[r2SCAN+rVV10] BaAg2SiTe2S2 [Fmm2]: ΔE_hull = 82 meV atom⁻¹, cohesive energy = 3.88 eV per atom, ρ = 5.40 g/cm3, energy of formation including the spin-orbit interaction = -0.807 eV per atom